Calculated properties

alpha-germanium nitride / PBE+D3 (remark: doubtful) / hole mass (harmonic mean over directions) 1.381 m_e
Bi2RuFeO6 in R3 / GGA-PBEsol (remark: doubtful) / spin polarisation near the Fermi level 21.70 %
trigonal cobalt digermanide in P-3m1, No. 164 / GGA-PBE / volume 14.8 Å³ per atom
Hf2ZrSSe5 in P3m1, +1.6% biaxial strain in the (0001) plane / PBE+D3(BJ) / lattice constant a 3.769 Å / lattice constant c 17.93 Å / density 6.590 g/cm³ / mean distance to the nearest neighbour 2.658 Å / shortest distance from S to its first shell of neighbours 2.568 Å / longest distance from S to its first shell of neighbours 2.568 Å
tetragonal TiNiSi2 in P4/mmm, No. 123, +3% strain along [001], no Poisson relaxation / GGA-PBEsol / mean distance to the nearest neighbour 2.607 Å / shortest distance from Ti to its first shell of neighbours 2.607 Å / longest distance from Ti to its first shell of neighbours 2.668 Å
orthorhombic RuNbO4 in Cmmm, No. 65, uniaxial [100] strain of +3.6% / DFT-LDA / lattice constant a 6.676 Å / lattice constant b 6.624 Å / lattice constant c 2.964 Å / density 6.536 g/cm³ / mean distance to the nearest neighbour 1.988 Å / shortest distance from Ru to its first shell of neighbours 1.982 Å
trigonal Zr4Al2CN in P-3m1, No. 164 / GGA-PBEsol / lattice constant a 3.263 Å / lattice constant c 14.35 Å / density 5.581 g/cm³ / mean distance to the nearest neighbour 2.444 Å / shortest distance from Al to its first shell of neighbours 2.986 Å / longest distance from Al to its first shell of neighbours 3.263 Å
monoclinic InGa3O6 in Cm, No. 8 / GGA-PBEsol / lattice constant b 3.175 Å / density 5.986 g/cm³ / mean distance to the nearest neighbour 1.881 Å / β of the conventional cell 108.5 ° / shortest distance from Ga to its first shell of neighbours 1.786 Å
tetragonal LaAgTi2O6 in P4/mmm, No. 123, (001) in-plane biaxial strain of +3.6% / PBEsol+U / volume 12.4 Å³ per atom
trigonal InGa3S4 in P3m1, No. 156 / PBE+D3(BJ) / elastic constant C13 11.98 GPa / elastic constant C33 37.19 GPa / elastic constant C44 10.70 GPa / Poisson's ratio (Hill average) 0.249
beta-Zn2V2O7 in C2/m, -2.4% uniaxial strain along [100] / GW (G₀W₀@PBE) / theoretical band gap 3.58 eV
monoclinic In4PAs2Sb in Cm, No. 8, (001) in-plane biaxial strain of -0.75% / GGA-PBEsol / longest distance from Sb to its first shell of neighbours 2.785 Å / strain normal to the (001) plane 0.705 %